{"compound": "rhombohedral CaHgO2", "space_group": "#166", "system": "(11-20) face, 7.1 Å thin film", "method": "PBEsol", "electron affinity [eV]": 2.54}
{"compound": "MgCd2S3", "system": "slab model of the (10-10) surface, approximately 10 Å thick, {211} in cubic notation", "method": "mTASK", "electron affinity [eV]": 3.27}
{"compound": "CsGaBr4", "space_group": "Pnma", "system": "(100) surface, 6.1 Å film", "method": "PBEsol", "electron affinity [eV]": 3.11}
{"compound": "monoclinic Sb2AsS2", "space_group": "#12", "system": "2D form, layer count 2", "method": "LDA", "electron affinity [eV]": 3.88}
{"compound": "double perovskite La2ZnPtO6", "system": "(010) face, 8.6 Å thin film", "method": "r2SCAN+D3(BJ)", "electron affinity [eV]": 4.68}
{"compound": "chalcopyrite ZnSnN2", "system": "(110) face, 5.0 Å thin film", "method": "PBEsol", "electron affinity [eV]": 4.80}
{"compound": "CsNdS2", "space_group": "R-3m", "system": "(11-20) surface, 6.3 Å film", "method": "r2SCAN+SOC", "electron affinity [eV]": 2.69}
{"compound": "monoclinic ordered Hf0.5Zr0.5S1.5Se0.5", "space_group": "#12", "system": "2D form, layer count 2", "method": "r2SCAN+D3(BJ)", "electron affinity [eV]": 5.22}
{"compound": "GaAl4As5", "space_group": "I-4m2", "system": "(100) surface, 6.0 Å film", "method": "vdW-DF3-opt2", "electron affinity [eV]": 5.11}
{"compound": "tetragonal CdGeN2", "space_group": "#122", "system": "(110) face, 3.5 Å thin film", "method": "HSE06", "electron affinity [eV]": 3.66}
{"compound": "AsP5", "system": "neutral antisite phosphorus on the arsenic sublattice in a sheet, supercell of 30 atoms", "method": "PBEsol", "remark": "doubtful", "electron affinity [eV]": 4.24}
{"compound": "Li2PbGeSe4", "space_group": "I-42m", "system": "(100) surface, 6.8 Å film", "method": "optPBE-vdW", "electron affinity [eV]": 4.43}
{"compound": "LaYO3", "space_group": "P6/mmm", "system": "(10-11) surface, 12.1 Å film", "method": "PBEsol", "electron affinity [eV]": 1.80}
{"compound": "monoclinic CaLa2ZrO6", "space_group": "#14", "system": "(010) face, 12.0 Å thin film", "method": "HSE06", "electron affinity [eV]": 1.65}
{"compound": "trigonal ordered In0.5Al0.5As0.25Sb0.75", "space_group": "#156", "system": "(11-20) face, 6.6 Å thin film", "method": "HSE06", "electron affinity [eV]": 4.18}
{"compound": "monoclinic CaGaI3", "space_group": "#12", "system": "(110) face, 12.9 Å thin film", "method": "TASK", "electron affinity [eV]": 1.82}
{"compound": "hexagonal Ti3AsSe3", "space_group": "#176", "system": "(0001) face, 7.0 Å thin film", "method": "PBEsol", "electron affinity [eV]": 4.45}
{"compound": "BiInSe3", "space_group": "Pnma", "system": "(100) surface, 9.8 Å film", "method": "WC", "electron affinity [eV]": 5.20}
{"compound": "orthorhombic YLuS3", "space_group": "#63", "system": "(110) face, 10.7 Å thin film", "method": "r2SCAN", "electron affinity [eV]": 4.32}
{"compound": "monoclinic TeSe2", "space_group": "#5", "system": "2D form, layer count 2", "method": "rVV10", "electron affinity [eV]": 4.25}
{"compound": "orthorhombic SrLaAuSTe2", "space_group": "#63", "system": "(010) face, 7.2 Å thin film", "method": "PBEsol", "electron affinity [eV]": 3.23}
{"compound": "monoclinic ZrSnS3Se", "space_group": "#8", "system": "2D form, layer number N = 1", "method": "r2SCAN+D3(BJ)", "remark": "doubtful", "electron affinity [eV]": 6.18}
{"compound": "orthorhombic Sr2CeO4", "space_group": "#55", "system": "(100) face, 9.1 Å thin film", "method": "r2SCAN+D3(BJ)", "electron affinity [eV]": 2.75}
{"compound": "α-PbO2", "space_group": "Pbcn", "system": "(010) surface, 8.9 Å film", "method": "LDA", "electron affinity [eV]": 7.08}
{"compound": "YAgS2", "space_group": "P2/m", "system": "(100) surface, 19.4 Å film", "method": "r2SCAN+SOC", "electron affinity [eV]": 2.71}
{"compound": "rhombohedral MgSnO3", "space_group": "#161", "system": "(11-20) face, 5.3 Å thin film", "method": "HSE06", "electron affinity [eV]": 4.41}
{"compound": "triclinic BaBi2F12", "space_group": "#2", "system": "2D form, layer count 2", "method": "rVV10", "electron affinity [eV]": 8.19}
{"compound": "monoclinic InGa5Te4S2", "space_group": "#8", "system": "2D form, layer count 2", "method": "HSE06+D3(BJ)", "remark": "doubtful", "electron affinity [eV]": 3.72}
{"compound": "rhombohedral GeAs2Te4", "space_group": "#166", "system": "2D form, layer number N = 1", "method": "r2SCAN", "electron affinity [eV]": 4.24}
{"compound": "trigonal ordered SnTe0.25S1.75", "space_group": "#156", "system": "2D form, layer number N = 1", "method": "r2SCAN+D3(BJ)", "remark": "doubtful", "electron affinity [eV]": 5.40}
{"compound": "monoclinic MgMn2Cl6", "space_group": "#12", "system": "2D form, layer count 2", "method": "r2SCAN", "remark": "not the ground state", "electron affinity [eV]": 3.90}
{"compound": "monoclinic ordered Cd0.4Zn0.6S0.2Se0.8", "space_group": "#5", "system": "(100) face, 18.2 Å thin film", "method": "HISS", "electron affinity [eV]": 4.32}